HSE06@PBE run on trigonal Sn3SeTe2 (10-10) (P-3m1), film 15.1 angstroms in thickness finished: electron affinity (EA) = 4.00 eV
PBE run on tetragonal SiSe2 (110) (I-42d), film 12.1 angstroms in thickness finished: electron affinity (EA) = 4.20 eV
PBE+D3(BJ) run on orthorhombic GaAl2N3 (010) (Imm2), film 14.1 angstroms in thickness finished: electron affinity (EA) = 3.31 eV
PBE run on trigonal TiSi3C4 (11-20) (P3m1), film 6.3 angstroms in thickness finished: electron affinity (EA) = 3.91 eV
HSEsol run on geikielite (MgTiO3) (R-3), (0001) facet, film 14.0 angstroms in thickness finished: electron affinity (EA) = 1.47 eV
PBEsol run on monoclinic SnPtSe4 (P2/m), 2D sheet, 1-layer finished: electron affinity (EA) = 4.70 eV
LAK run on orthorhombic Mg2SnO4 (010) (Pbam), film 14.7 angstroms in thickness finished: electron affinity (EA) = 3.29 eV
PBE run on hexagonal diamond Sn (P63/mmc), (10-10) surface, 4.0 Å film, hydrogen-capped finished: electron affinity (EA) = 3.66 eV
r²SCAN run on t-ZrO2 (100), film 3.6 angstroms in thickness finished: electron affinity (EA) = 2.36 eV [expt.: ZrO2 (phase not stated): electron affinity = 2.07 eV]
HSE06 run on brookite TiO2 (010) (Pbca), film 13.8 angstroms in thickness finished: electron affinity (EA) = 5.01 eV [expt.: TiO2 (phase not stated): electron affinity = 3.9 eV]
LDA run on hexagonal BP (P-6m2), 2D sheet, 1-layer finished: electron affinity (EA) = 4.46 eV
HSE06@PBE run on SnGeS2 (Cm), (010) surface, 5.8 Å film finished: electron affinity (EA) = 3.78 eV